DFT results

Task: estimate the HSE result for WC-type niobium nitride (P-6m2, hexagonal) (+4.5% shear strain between [11-20] and [1-100]).
Answer: DOS near E_F (about ±0.2 eV) 0.033 states/eV per atom, elastic strain energy 15.00 meV atom⁻¹ and shear stress τ 10.17 GPa

Q: What does GGA-PBEsol give for BaNiSn2 (R-3m, rhombohedral) (on the lattice of BaPdSn2)?
A: The in-plane ρλ product is 18.44 10⁻¹⁶ Ω m² and the ρ × λ parallel to the c axis is 37.65 10⁻¹⁶ Ω m².